Calculated properties

Lu2C3N6 (space group C2/m, #12)
functional: DD-RSH-CAM+SOC
theoretical minimum direct energy gap: 4.864 eV